{"compound": "w-aluminum nitride", "system": "(11-20)-oriented surface, 4.7 Å film", "lab value": "AlN (wurtzite, P63mc): electron affinity 1.9 eV (298 K)", "method": "PBE", "E_vac − E_CBM [eV]": 3.33}
{"compound": "Bi3Sb3SeS2Te6", "system": "isolated sheet", "method": "PBE", "remark": "doubtful", "E_vac − E_CBM [eV]": 4.02}